tetragonal (P42/nmc) ZrO2 with La on 12.5% of the cation sites and compensating vacancies on 3.12% of the O sites, with the dopants clustered on neighbouring sites, no applied stress or strain, modeled with a Zr₂₈La₄O₆₂ cell by r2SCAN meta-GGA (remark: not checked against measurements; the tetragonal cell is distorted, and is tetragonal only on average) → ε∞ (mean) 4.93
clean W(110), trimethylaluminium adsorbed on a full inhibitor layer of acetic acid (bound by AcOH → C2H3O2* + ½ H2; 7.4 per nm²), 1.48 nm² supercell by r2SCAN+rVV10 → minimum Al(molecule)–O(inhibitor) distance 1.94 Å, vertical distance of the precursor's Al above the undisturbed layer's highest heavy atom 2.1 Å, net molecular charge in the adsorbed state (Bader partitioning) 0.02 e
SiClF₃ adsorbed on Si-terminated MnP-type RhSi(011) (axes b < a < c) by r2SCAN+rVV10//rev-vdW-DF2 (remark: the same calculation in rev-vdW-DF2 missed its lab check) → chemisorption or physisorption energy (negative if bound) -0.37 eV, formation energy relative to HF(g), SiH₄(g), HCl(g) and H₂(g) -5.35 eV
wet-chemical oxidation of the silicon–germanium bond in SiH₂(GeH₃)–GeH₃ (SiGe cluster model) by aqueous peracetic acid, microsolvated by 3 additional waters, 1 mol/L etchant, concerted oxidation by LC-ωPBE-D3(BJ)/SMD//B3LYP-D4 (remark: this method missed its lab check; the change with temperature is unreliable; ωB97M-V's barriers for Ge and SiGe are far above those from measured etch rates) → log10 of the Eyring rate constant per bond (s⁻¹) at 80 °C and 1 M etchant -8.8
4H-silicon carbide [P6₃mc], interstitial Rh atom (Rhᵢ), net magnetization 2 μB (q = +1), 1 μB (q = 0), metastable geometry for q = +1 by r2SCAN meta-GGA (remark: a lower electronic state was found; other motions may carry the capture; the carrier changes its orbital on the way; such barriers missed their lab check, and real ones can be far lower) → nonradiative electron capture barrier in the Marcus approximation, charge state +1 before capture 1.41 eV
a-Al₂O₃ (7.2 OH/nm²), reaction O-H* + MoOCl4 → O-MoOCl3* + HCl at a full inhibitor layer of aniline (bound by aniline + OH* → C6H6N* + H2O; 4.5 per nm²), 1.11 nm² periodic slab, gas held at 10 Pa by transition-state theory on r2SCAN+rVV10 (remark: not checked against measurements; from a constrained structure, not a true saddle; one patch of a glass that a learned potential made; the adsorbed precursor is ionized, so this holds only at about one per cell; the slab has a lower form; with estimated vibrations) → base-10 logarithm of the per-site net rate in s⁻¹ at 250 °C, assuming no competing reactions -24.3, base-10 logarithm of the per-site net rate in s⁻¹ at 400 °C, assuming no competing reactions -19.0, base-10 logarithm of the per-site net rate in s⁻¹ at 550 °C, assuming no competing reactions -15.6
Mg-Hg compound MgHg₂ [I4/mmm], after r2SCAN structural relaxation by HSE06 + Boltzmann transport with a constant mean free path (remark: not checked against measurements) → orbital contribution to the transverse MR ratio (3-axis avg., B·λ = 100 T·nm) 1.9 %, orbital contribution to the transverse MR ratio (3-axis avg., B·λ = 1000 T·nm) 43 %, three-axis-averaged longitudinal orbital magnetoresistance at Bλ = 100 T·nm 1.1 %, three-axis-averaged longitudinal orbital magnetoresistance at Bλ = 1000 T·nm 18 %
HfF4(100), reaction Hf* + 4 F* + 4 Si(CH3)3(OCH3)(g) → Hf vacancy + Hf(OCH3)4(g) + 4 SiF(CH3)3(g) at a top Hf atom (originally bonded to 6 F), 1.52 nm² cell by rev-vdW-DF2//r2SCAN+rVV10 (remark: r2SCAN+rVV10 missed its lab check on which materials etch) → overall reaction energy, normalized per atom removed 2.46 eV
polar orthorhombic (Pca21) Hf0.5Zr0.5O2 with Ca on 9.38% of the cation sites and compensating vacancies on 4.69% of the O sites, stress-free, one quasi-random Zr15Hf14Ca3O61 cell, uniform polarization reversal with oxygen crossing the cation planes, through Pbcm by r2SCAN+rVV10 (remark: a more distorted form of the stress-free polar phase is lower) → mean anion shift relative to the cation sublattice 0.828 Å, path-averaged dynamical charge of the anion -1.97 e
HfO2 [Pca21], interstitial As, in the lowest form on its migration path by DFT (PBEsol) (remark: a rival form or path lies close; not checked against measurements) → min eig(Pij), elastic dipole tensor, q = -1, EF − E_VBM = 0 (positive for expansion) 19.8 eV, middle eigenvalue of the elastic dipole tensor, charge state -1, EF at the valence band maximum (positive for lattice expansion) 32.8 eV, P1 in the -1 charge state for EF = Ev (elastic dipole principal values ordered P1 ≥ P2 ≥ P3, positive for dilatation of the crystal) 37.4 eV
clean Sc₂O₃(111), bixbyite (D5_3) structure, reaction Sc* + CF3COOH(g) → Sc(CF3COO)* + H* (on O) at a top Sc atom (originally bonded to 5 O), 1.67 nm² surface cell by r2SCAN+rVV10 (remark: not checked against measurements; a state may be metastable) → ΔE_uptake of the ligand -2.63 eV
tantalum (Ta) [Im3̄m], Ti at a substitutional site (TiTa) by r2SCAN + defect scattering theory (remark: spin-orbit coupling would change it) → specific residual resistivity (dilute limit) 0.638 μΩ cm per at.%
first transition state in the aqueous cleavage of the Si-C bond of Si(OSiH3)3-CH3 (a cluster model of a low-k organosilicate) by HF2⁻, 3 further explicit waters, etchant at 1 mol/L, associative path; at this point: Si-F forms by ωB97M-V/SMD//B3LYP-D4 → WBI of the Si–C bond to the leaving group 0.80, charge of the central Si in Knizia's intrinsic atomic orbital scheme 1.79 e, intrinsic atomic orbital (IAO) charge of the departing carbon -0.91 e, Wiberg bond index of the forming Si–F bond 0.22
sinoite (disilicon dinitride oxide), P–H defect pair (P_Si–Hᵢ), spin-1/2 center with charge -1 and roughly C1 symmetry by DD-PBE0 on HSE06 geometries (remark: this charge is never the stable one) → combined contribution of all hydrogen atoms to the net spin magnetisation 0.00 electrons, combined contribution of all nitrogen atoms to the net spin magnetisation 0.20 electrons, combined contribution of all oxygen atoms to the net spin magnetisation 0.08 electrons, combined contribution of all phosphorus atoms to the net spin magnetisation 0.68 electrons, combined contribution of all silicon atoms to the net spin magnetisation 0.04 electrons
amorphous InGaZnO_x (In/Ga/Zn molar ratio 1/2/1), O atom (neighbours Ga at 1.87 Å (which has 5 O), Zn at 1.97 Å (3 O), Zn at 2.04 Å (4 O), In at 2.40 Å (6 O); 2.4 Å from the defect) at an O vacancy (charge 0; the missing O was bonded to 1 Ga and 3 Zn; nearest metals Zn at 1.5 Å, Zn at 1.6 Å, Zn at 1.6 Å, Ga at 2.7 Å and In at 3.5 Å) by r2SCAN ΔSCF (remark: not checked against measurements; a learned potential made the glass) → O 1s core-level binding energy shift relative to the O average in the defect-free film -0.53 eV
gaseous Nb(NtBu)Cl, name: (tert-butylimido)chloroniobium by ωB97M-V//ωB97X-D3(BJ) → spin multiplicity of the lowest electronic state 3